Within PBEsol, Rb2LuGaBr3Cl3 (P1) is found to have a mean distance from Cl to its 2 nearest neighbours of 2.738 Å.

CsRbLi2Br2Cl2 (Amm2) was studied in HSE06, where its mean distance from Cl to its 2 nearest neighbours equals 2.436 Å.

YCdRbBrCl₅ (P1) was studied in HSE06, where its mean distance from Cl to its 2 nearest neighbours equals 2.652 Å.

Within PBEsol, CdCl3 (C2) is found to have a mean distance from Cl to its 2 nearest neighbours of 2.407 Å.

Cd₃SbBr₂Cl (Pm) was studied in HSE06, where its mean distance from Cl to its 2 nearest neighbours equals 2.510 Å.

IrCdRbBr₄Cl₂ (C2) was studied in HSE06, where its mean distance from Cl to its 2 nearest neighbours equals 2.512 Å and its mean distance from Br to its 2 nearest neighbours equals 2.633 Å.

PbCsBr₂Cl (Cmc2₁) was studied in HSE06, where its mean distance from Cl to its 2 nearest neighbours equals 2.945 Å.

I₈BrCl₃ (P1) was studied in rVV10, where its mean distance from Cl to its 2 nearest neighbours equals 2.668 Å.

Sc₂BrCl₅ (P1) was studied in r2SCAN+D3(BJ), where its mean distance from Cl to its 2 nearest neighbours equals 2.490 Å.